Simulation summary

1. bare monoclinic WO3(001), reaction WF6 → WF5* + F* (dissociative adsorption), 1.08 nm² cell: r2SCAN+rVV10 W-O distance at the transition state (a bond that the reaction forms) 1.90 Å, F-W distance at the transition state (a bond that the reaction forms) 1.95 Å, W-F distance at the transition state (a bond that the reaction breaks) 2.76 Å, lower bound on the transition state's imaginary frequency 47 cm-1